DFT results

At the BEEF-vdW + harmonic transition-state theory on rescaled rev-vdW-DF2 geometries and vibrations level, C migration toward the interior of iridium at its stepped (211) surface (1.4 C atoms/nm², from its most stable site on the surface to that up to 2.15 Å deep) shows a log10 of the rate constant in s⁻¹ (200 °C) of 1.1, a log10 of the rate constant in s⁻¹ (300 °C) of 3.2 and a log10 of the rate constant in s⁻¹ (400 °C) of 4.7. At the r2SCAN+rVV10//rev-vdW-DF2 level, CH2CCH(ads) → CH2C(ads) + CH(ads) on Co(0001) (remark: not checked against measurements) shows a reaction energy (each species adsorbed separately) of 0.77 eV. According to HSE06 ΔSCF on r2SCAN+rVV10 geometries, an F atom (bonded to Zr of the surface) of reacted ClF3 (split into ClF (on O and Zr) and 2 × F (on Zr)) on bare monoclinic ZrO2(-111) (coverage 0.75 per nm²) (remark: its lab check passed, but had no case like this; other products may be lower) has a core-level F 1s binding energy (from the vacuum level of the adsorbate-free surface, calibrated to one measured line) of 688.66 eV. At the r2SCAN level, ruthenium in an interstitial position in monoclinic hafnium oxide (net spin 0 μB at charge 0 and 1 μB at charge -1, in a metastable form at charge 0) (remark: a lower electronic state was found; one charge is never the lowest (negative U); the host also self-traps holes; such barriers missed their lab check, and real ones can be far lower) shows a classical capture barrier from the configuration-coordinate curves (hole capture at charge -1) of 1.72 eV. According to HSE06 (relaxed in HSE06), Cl on O's site in amorphous InGaZnO4 (at an O site originally bonded to Zn at 1.91 Å, In at 2.16 Å, In at 2.16 Å, In at 2.29 Å, Fermi level at the conduction band minimum, against ½Cl2 and ½O2) (remark: a learned potential made the glass; not checked against measurements; one site in one model) has a formation energy (charge +1) of 2.70 eV and a formation energy (charge -1) of 4.39 eV. At the optB88-vdW//rev-vdW-DF2 level, the surface reaction NH3* + Cl* → NH2* + HCl* on the Si-terminated CoSi2(111) surface (remark: not checked against measurements) shows a reaction energy (each species adsorbed separately) of 0.69 eV. At the scalar-relativistic MP2 level, a two-atom system of uncharged N and Lu in free space (lowest electronic state found, relative to the separate atoms) (remark: not checked against measurements) shows an interaction energy (0.2 Å apart) of 7931.9 eV, an interaction energy (0.25 Å apart) of 4818.6 eV, an interaction energy (0.35 Å apart) of 2103.7 eV, an interaction energy (0.4 Å apart) of 1446.1 eV, an interaction energy (0.45 Å apart) of 1020.5 eV and an interaction energy (0.5 Å apart) of 738.9 eV. At the r2SCAN level, shandite Ni3Pb2S2 shows a lattice constant a (hexagonal axes) of 5.634 Å and a lattice constant c (hexagonal axes) of 13.583 Å. According to r2SCAN+rVV10, TiO2 in the α-PbO2 structure with 2 Ti replaced by Sc and 1 oxygen vacancy in a cell of 8 formula units (lowest arrangement found, stress-free, space group P1) (remark: not checked against measurements; the α-PbO2-type cell is partly reconstructed; the α-PbO2-type cell's phonons weren't tested) has a mean bond length of Ti of 1.935 Å, an effective coordination number of Ti of 5.4, a mean bond length of Sc of 2.127 Å and an effective coordination number of Sc of 6.4. According to HSE06, a Si atom (bonded to 4 O at 1.62 to 1.63 Å; 4.1 Å into the amorphous SiO2 from the interface) in a stack of film of SiO2 on (001) Si0.5Ge0.5 fully strained to Si (remark: one small model of the interface; the alloy is an ordered stand-in) has an intrinsic-atomic-orbital (IAO) charge of Si (ground state) of 1.86 e. At the ωB97M-V//ωB97X-D3(BJ) level, gaseous GeBr⁻ (triplet, anion of: bromogermylidyne radical) (remark: the singlet is spin-contaminated, so the true gap is probably about twice this) shows an electronic energy of the singlet relative to the triplet of 0.23 eV. According to r2SCAN with HSE06 band edges, cobalt substituting for gallium in GaN (gallium nitride) (remark: such peaks were too low in GaN; this method missed its lab check on levels) has an emission peak if radiative (hole capture at charge -1) of 1.44 eV. At the B2GP-PLYP-D3(BJ)//ωB97X-D3(BJ) level, dissociative electron attachment to gas-phase Mo(CO)4(OH2) producing Mo(CO)3(OH2)⁻ and CO (remark: not checked against measurements) shows a thermochemical threshold energy at 0 K of 0.63 eV. At the ωB97M-V/SMD//B3LYP-D4 with no outer waters level, CdF3(H2O)2⁻ (aq) (distorted trigonal bipyramidal, singlet) shows a HOMO energy of -11.179 eV, a LUMO energy (may be a diffuse state) of 0.547 eV, a continuum solvation energy of -320.8 kJ/mol and a dipole moment (about the center of mass) of 5.56 D. At the r2SCAN on HSE06 geometries level, chlorine on a lattice site in cubic diamond (carbon) (charge -2, spin 1/2, about Cs symmetry, nucleus: Cl with 3 C at 1.73 to 2.06 Å, part of the defect, 2.06 Å from the atom with the most spin) (remark: the isotropic part lacks core polarization; in a test radical the isotropic part was over 25% off the all-electron value) shows an isotropic ³⁵Cl hyperfine coupling a of 272 MHz and an axial ³⁵Cl hyperfine coupling b (A∥ = a + 2b) of 33.2 MHz. According to HSE06-D3(BJ)//r2SCAN+rVV10, the reaction H(g) + Cl* → HCl(g) (abstraction by a radical) at a surface Si atom on Cl/Si(111) (1.15 nm² cell) (remark: not checked against measurements) has an adsorption energy before reaction (negative if bound) of -0.02 eV, a reaction energy (from the separated reactants to the separated products) of -0.37 eV, a reaction energy (from the separated reactants to the adsorbed products, before desorption) of -0.65 eV and a desorption energy of the gaseous product of 0.29 eV.